1. clean monoclinic HfO2(-111) surface, C atom (in C12H10Co2O6; bonded to O, C and 2 Co) of reacted dicobalt hexacarbonyl tert-butylacetylene (rearranged), surface coverage 0.76 nm⁻²: r²SCAN ΔSCF on r²SCAN+rVV10 geometries (remark: not checked against measurements; other products may be lower; less sure, as electrons probably drifted into a level that the hole pulls down) core-level C 1s binding-energy shift (relative to C bonded to O and Co in gaseous CCTBA, a mean over 6 such atoms) -1.38 eV, final-state (screening) part of the C 1s shift (relative to C bonded to O and Co in gaseous CCTBA, a mean over 6 such atoms) -1.73 eV
2. OH-terminated α-cristobalite SiO2(101) bearing 4.9 single Si–OH groups per square nanometer, C atom (in C10H25HfN2O; bonded to 3 H and N; C-N 1.44 Å) of the adsorbed product of the step O-Hf(NEtMe)3* + tBuOH → O-Hf(NEtMe)2(OtBu)* + HNEtMe (earlier: Hf(NEtMe)4 binds at O-H and loses NEtMe as HNEtMe), surface coverage 0.61 nm⁻²: PBEsol ΔSCF on r²SCAN+rVV10 geometries (remark: not checked against measurements; the product may have lower forms) core-level C 1s binding-energy shift relative to C bonded to 3 H and N in gaseous Hf(NEtMe)4, a mean over 4 such atoms -0.18 eV
3. surface-hydroxylated (0001) α-Al2O3 (areal density of bridging OH = 15.3 nm⁻²), C atom (in C2H5Ga; bonded to 3 H and C) of the adsorbed product of the step O-H* + O-GaEt2* → (O)2GaEt* + C2H6 (earlier: GaEt3 binds at O-H and loses Et as C2H6), surface coverage 0.73 nm⁻²: PBEsol ΔSCF on r²SCAN+rVV10 geometries (remark: not checked against measurements; the product may have lower forms) C 1s chemical shift ΔEb against C with 3 H and one C as neighbours in triethylgallium vapour -0.88 eV
4. β-Si3N4(0001) with 6.0 NH2 and 6.0 NH per nm², C atom (in a molecule with no bond to the surface; bonded to 2 H, N and C; C-N 1.46 Å, C-C 1.53 Å; one of 5 alike) of intact adsorbed Ta(NtBu)(NEt2)3, coverage 0.67 per nm²: r²SCAN ΔSCF on r²SCAN+rVV10 geometries (remark: not checked against measurements) core-level C 1s binding-energy shift (relative to C bonded to 2 H, N and C in gaseous Ta(NtBu)(NEt2)3, a mean over 6 such atoms) -0.57 eV, initial-state part of the C 1s shift (relative to C bonded to 2 H, N and C in gaseous Ta(NtBu)(NEt2)3, a mean over 6 such atoms) 0.00 eV, final-state (screening) part of the C 1s shift (relative to C bonded to 2 H, N and C in gaseous Ta(NtBu)(NEt2)3, a mean over 6 such atoms) -0.57 eV
5. (0001) face of ruthenium with 25% of its hcp hollows filled by oxygen in a 2×2 superstructure, C atom (bonded to H and 2 C; one of 9 alike) of intact adsorbed Mo(C6H6)2, surface coverage 0.99 nm⁻²: RPBE ΔSCF on r²SCAN+rVV10 geometries (remark: not checked against measurements; partly dissociated, with a bond stretched by over 18%; at best metastable, as a reacted form is lower; a bond of the surface opens) core-level C 1s binding-energy shift (relative to C bonded to H, 2 C and Mo in gaseous Mo(C6H6)2, after adding the adsorbate-free surface's work function) -0.75 eV